Simulation summary

- BiCe2Rb3Se6 in C2/m, #12: r2SCAN+rVV10 4p-projected electron count per Rb site in the occupied bands 6.0, occupied Rb 4p band center relative to the valence band maximum -11.73 eV, 5d-projected electron count per Ce site in the occupied bands 1.7, 4f-projected electron count per Ce site in the occupied bands 1.2, occupied Ce 4f band center relative to the valence band maximum -0.23 eV, 6s-projected electron count per Bi site in the occupied bands 2.0
- Cs3GeF7 in P4/mbm, #127: DFT (r2SCAN) 5p-projected electron count per Cs site in the occupied bands 5.9, occupied Cs 5p band center relative to the valence band maximum -5.61 eV, 4s-projected electron count per Ge site in the occupied bands 0.5, occupied Ge 4s band center relative to the valence band maximum -7.98 eV, 4p-projected electron count per Ge site in the occupied bands 0.7, occupied Ge 4p band center relative to the valence band maximum -5.15 eV